DFT results

According to DFT (r2SCAN), AlIn3N4 (Cm) ((010)-plane biaxial strain: -0.75%) has a distance from N to its farthest first-shell neighbor of 2.215 angstrom and an ε⊥ (normal to the (010) plane) of 0.646 %. At the DFT (PBEsol) level, Sc2AlInN4 (Pmm2) ((001)-plane biaxial strain: -1.6%) shows a distance from N to its farthest first-shell neighbor of 2.335 angstrom and an ε⊥ (normal to the (001) plane) of 0.930 %. According to DFT (PBE), GaAlN2 (Cm) ((001)-plane biaxial strain: +2.4%) has a distance from N to its farthest first-shell neighbor of 2.003 angstrom and an ε⊥ (normal to the (001) plane) of -1.659 %. According to DFT (PBEsol), Ge5SiN8 (Pm) ((001)-plane biaxial strain: -3.6%) has a distance from N to its farthest first-shell neighbor of 1.854 angstrom and an ε⊥ (normal to the (001) plane) of 2.916 %. At the DFT (PBE) level, ZrSi5N8 (Pm) ((100)-plane biaxial strain: -1.6%) shows a distance from N to its farthest first-shell neighbor of 1.834 angstrom and an ε⊥ (normal to the (100) plane) of 1.319 %. According to DFT (r2SCAN), orthorhombic ZnSiN2 (Pna21) (+0.5% uniaxial strain along [100]) has a distance from N to its farthest first-shell neighbor of 1.753 angstrom and an average lateral strain of -0.118 %. According to DFT (PBEsol), TaNbN2 (Pmm2) has a distance from N to its farthest first-shell neighbor of 2.234 angstrom. According to DFT (PBEsol), In2NSb (Cm) (-2.4% uniaxial strain along [100]) has a distance from N to its farthest first-shell neighbor of 2.253 angstrom and an average lateral strain of 0.753 %.